| Compound | Symmetry | Functional | Result |
|---|---|---|---|
| HfReSi | P-62m | r2SCAN | interband ε2 (0.5 eV) 29; interband ε2 (0.75 eV) 11; interband ε2 (1 eV) 11; interband ε2 (1.25 eV) 11; interband ε2 (1.5 eV) 12; interband ε2 (2 eV) 17 |
| SrVO(PO4) | C2/c | r2SCAN+U | mean Bader basin volume (Sr) 16.1 Å³; mean Bader basin volume (V) 8.4 Å³; mean Bader basin volume (P) 2.8 Å³; mean Bader basin volume (O) 14.0 Å³ |
| CsRb₂SbCl₆ | R3, no. 146 | r2SCAN+rVV10 | electron density of states mass 6.9 m_e; effective density of conduction states at 300 K 4.6e+20 per cm³; distance to the next conduction band 0.01 eV; hole mass 6.6 m_e; hole density of states mass 8.7 m_e; effective density of valence states at 300 K 6.5e+20 per cm³ |
| Sr5In2N4 | Cmce | r2SCAN | mean Bader basin volume (Sr) 20.9 Å³; mean Bader basin volume (In) 27.7 Å³; mean Bader basin volume (N) 20.2 Å³ |